C4H12Cl4S2Zr (space group Cc) was studied in hybrid DFT (HSE06), where its computed band gap equals 4.3 eV.